Task: estimate the LAK on r2SCAN geometries result for an In atom (bonded to 5 O; 3.84 Å from the defect) at an O vacancy holding one H (charge -1; as H on metal; the missing O was bonded to 1 In, 2 Ga and 1 Zn; nearest metals Zn at 1.8 Å, Ga at 2.2 Å, Ga at 2.4 Å, In at 2.5 Å and Ga at 2.9 Å) in amorphous InGaZnO4 (remark: such values missed their lab check, which had only other elements; a learned potential made the glass; it may ionize in a larger cell; metals trap two of the electrons, and in HSE06 such forms are almost never as stable as charge +1; includes a lasting rearrangement of the glass).
Answer: indium-115 quadrupolar coupling C_Q 257 MHz

Q: What does DFT-HSE06 give for interstitial H complexed with interstitial F in alpha-quartz silica (charge +1, spin 1/2, about C1 symmetry, nucleus: Si with 4 O at 1.60 to 1.63 Å, 3.06 Å from the atom with the most spin) (remark: HSE06, which gave the structure, may spread the hole too far; the isotropic part lacks core polarization)?
A: The weakest principal silicon-29 hyperfine coupling is 0.44 MHz, the ²⁹Si hyperfine parameter A2 (principal values ordered by magnitude) is 2.36 MHz and the ²⁹Si HF tensor principal value Aii (largest in magnitude) is 2.57 MHz.

Task: estimate the RPBE//r2SCAN+rVV10 result for the reaction Hf(CF3COO)* + 3 F* → Hf vacancy + HfF3(CF3COO)(g) at a top Hf atom (originally bonded to already come out onto the surface, 6.3 Å from its site, and has 6 F) on F-terminated m-HfO2(-111) (18.3 F nm⁻²) (in a rebuilt form of the surface, 1.31 nm² cell) (remark: not checked against measurements; the surface has many rebuilt forms, and lower ones may exist; the surface is metastable, as it has a lower form).
Answer: desorption energy (E_des) of the etch product 0.20 eV